DFT results

Task: estimate the r²SCAN result for a (10-1)-oriented surface of GdTa<sub>3</sub>O<sub>9</sub> (P2<sub>1</sub>/m) (2 O termination above Gd and O, from the bulk band edges).
Answer: ionization potential 6.30 eV

Task: estimate the HSE result for a (001)-oriented surface of BaGe<sub>2</sub>P<sub>2</sub> (P4<sub>2</sub>mc) (Ba termination above 2 Ge, from the bulk band edges).
Answer: ionization potential 3.09 eV

Task: estimate the r²SCAN result for the (101) surface of AgAsS (Pnma) (ending in S over Ag, from the bulk band edges).
Answer: ionization potential 4.71 eV

Task: estimate the r²SCAN result for a (001)-oriented surface of Cu<sub>4</sub>CdZnSn<sub>2</sub>S<sub>8</sub> (P-42m) (a half layer of Cu termination above 2 S and ZnSn, from the bulk band edges).
Answer: ionization potential 4.92 eV

Q: What does r²SCAN give for a (0001)-oriented surface of α-boron suboxide (3 B termination above 3 B, from the bulk band edges)?
A: The ionization potential is 7.41 eV.

Task: estimate the r2SCAN+rVV10 result for the (111̄) face of Cu2 Mg1 S1 Si1 Te3 (No. 8) (terminated by half a plane of Mg over S, from the bulk band edges).
Answer: ionization potential 5.49 eV

Task: estimate the r²SCAN result for a (40-1)-oriented surface of Cu<sub>2</sub>HfTe<sub>3</sub> (C2/m) (Te termination above Cu, from the bulk band edges).
Answer: ionization potential 4.56 eV

Q: What does r2SCAN+U give for a (010)-oriented surface of CaMn<sub>2</sub>O<sub>4</sub> marokite (2 O termination above 2 Mn, from the bulk band edges)?
A: The ionization potential is 6.94 eV.

Task: estimate the HSE result for a (10-11)-oriented surface of Li<sub>3</sub>As (lithium arsenide) (P6<sub>3</sub>/mmc) (Li termination above 2 Li, from the bulk band edges).
Answer: ionization potential 3.21 eV

Task: estimate the r2SCAN+rVV10 result for a (11-20)-oriented surface of Cd<sub>5</sub>TeSe<sub>4</sub> (P3m1) (Cd<sub>5</sub>TeSe<sub>4</sub> termination above Cd<sub>5</sub>TeSe<sub>4</sub>, from the bulk band edges).
Answer: ionization potential 5.31 eV

Q: What does r2SCAN+U give for a (01-12)-oriented surface of Mn<sub>3</sub>CrO<sub>6</sub> (R-3) (O termination above O and Mn, from the bulk band edges)?
A: The ionization potential is 5.47 eV.

Q: What does r²SCAN give for a (101)-oriented surface of Sr<sub>2</sub>Fe<sub>2</sub>OSe<sub>2</sub>F<sub>2</sub> (I4/mmm) (a half layer of Fe termination above Se, from the bulk band edges)?
A: The ionization potential is 4.13 eV.

Task: estimate the r2SCAN+rVV10 result for a (001)-oriented surface of C<sub>10</sub>H<sub>8</sub>Br<sub>4</sub>CdN<sub>2</sub> (P2<sub>1</sub>/c) (H termination above H, from the bulk band edges).
Answer: ionization potential 6.05 eV

Task: estimate the r²SCAN result for a (001)-oriented surface of BaPuO<sub>3</sub> (barium plutonate) (Pnma) (2 O termination above O, from the bulk band edges).
Answer: ionization potential 3.76 eV

Task: estimate the HSE result for a (010)-oriented surface of Sm<sub>3</sub>InS<sub>6</sub> (Pnnm) (a half layer of In termination above S, from the bulk band edges) (remark: 4f levels left out).
Answer: ionization potential 6.78 eV

Task: estimate the r²SCAN result for the (010) surface of SmBO3 (P-1) (ending in O over O and Sm, from the bulk band edges) (remark: 4f levels left out).
Answer: ionization potential 6.17 eV